DFT results

interstitial H in amorphous In-Ga oxide (In:Ga = 1:1) was studied in HISS + transition-state theory with r²SCAN prefactors (remark: a learned potential made the glass; the activation energy is too high, to judge by measurements), where its standard deviation across samples of the Arrhenius activation energy of defect diffusion, charge state +1, 100 to 400 °C equals 0.19 eV.
Within r²SCAN + transition-state theory, interstitial H in amorphous Sn-Zn oxide (Sn:Zn = 1:1) (remark: a learned potential made the glass; the activation energy is too high, to judge by measurements on In-Ga-Zn oxides) is found to have a standard deviation across samples of the Arrhenius activation energy of defect diffusion, charge state +1, 100 to 400 °C of 0.11 eV.
hydrogen interstitial defect in amorphous In-Hf-Zn oxide of metal composition In:Hf:Zn = 3:1:2 was studied in r²SCAN + transition-state theory (remark: a learned potential made the glass; the activation energy is too high, to judge by measurements on In-Ga-Zn oxides), where its standard deviation across samples of the Arrhenius activation energy of defect diffusion, charge state +1, 100 to 400 °C equals 0.21 eV.
Within HISS + transition-state theory with r²SCAN prefactors, hydrogen interstitial defect in amorphous In-Ga-Zn oxide of metal composition In:Ga:Zn = 5:1:6 (remark: a learned potential made the glass; the activation energy is too high, to judge by measurements) is found to have a standard deviation across samples of the Arrhenius activation energy of defect diffusion, charge state +1, 100 to 400 °C of 0.14 eV.